## cubic yttrium oxide (Ia-3, #206), Si-for-Y substitution, charge +2, spin 1/2, on the Y site with 6 O at a mean 2.28 Å, about C1 symmetry, nucleus: Y with 6 O at 2.21 to 2.48 Å, 2.23 Å from the atom with the most spin
r2SCAN on HSE06 geometries results
remark: the isotropic part lacks core polarization
isotropic hyperfine constant a of yttrium-89: 8.39 MHz
anisotropic ⁸⁹Y hyperfine parameter b (A∥ = a + 2b): 0.21 MHz